Q: What does G0W0 from r²SCAN (with r²SCAN's spin-orbit coupling added) give for MgHgTe<sub>2</sub> (magnesium mercury telluride) (I-42d, #122)?
A: The calculated least direct gap by G0W0 with spin-orbit coupling is 1.61 eV and the calculated excess of the least direct gap over the band gap by G0W0 with spin-orbit coupling is 0.00 eV.

Q: What does r²SCAN+rVV10 give for NdCrB<sub>4</sub> (neodymium chromium boride) (Pbam, #55) (remark: 4f moments left out)?
A: The largest atomic moment is 1.82 μB, the magnetisation is 0.00 T, the size of the spin polarisation at Fermi level is 0.00 % and the lead of parallel spins over the best other order is -257 meV per magnetic atom.

Task: estimate the r²SCAN+rVV10 result for TlAsS<sub>2</sub> (P2<sub>1</sub>/c, #14).
Answer: density 5.54 g/cm³, energy above competing phases -23 meV/atom and cohesive energy 3.22 eV/atom
In the lab, TlAsS2 (P21/c) shows a density of 5.53 g/cm³ (lorandite).

Task: estimate the r2SCAN result for Cd<sub>2</sub>Sn<sub>2</sub>AsP<sub>3</sub> (C2, #5).
Answer: volume 26.2 Å³ per atom

Q: What does r²SCAN+rVV10 give for a neutral vacancy on the aluminum sublattice in GaAlN<sub>2</sub> (gallium aluminum nitride) (Pna2<sub>1</sub>, #33) (Al-rich)?
A: The formation energy is 9.63 eV.

Task: estimate the RPBE result for an intermetallic Zr<sub>2</sub>IrGa<sub>8</sub>(113) slab (P4/mmm, #123).
Answer: adsorption energy of whole N2 in RPBE -0.35 eV

Q: What does r2SCAN give for antimonselite (antimony triselenide)?
A: The formation energy is -0.29 eV per atom.
Measurements on it find a formation enthalpy of -128.7 kJ/mol, or -0.26678 eV/atom (298.15 K).

Task: estimate the r²SCAN+rVV10 result for a GaNaTe2(211) slab (I4/mcm).
Answer: surface energy 0.36 J/m²

Task: estimate the r2SCAN result for intermetallic RhPt<sub>3</sub> (I4/mmm, #139).
Answer: net magnetic moment 0.53 μB per atom

Q: What does the study of adsorption in BEEF-vdW (on RPBE's structures) give for a Ta<sub>5</sub>GeB<sub>2</sub>(001) slab (I4/mcm, #140)?
A: The spread of the adsorption energy of H over BEEF-vdW's ensemble is 0.08 eV.

Q: What does HSE06 give for LaGaSe<sub>2</sub> (lanthanum gallium selenide) (R-3m, #166)?
A: The calculated band gap is 1.39 eV.

Task: estimate the r2SCAN result for intermetallic AcPt<sub>2</sub>In (P6<sub>3</sub>/mmc, #194).
Answer: density 12.80 g/cm³, energy above competing phases 48 meV/atom, cohesive energy 5.32 eV/atom and states at Fermi level 0.41 per eV per atom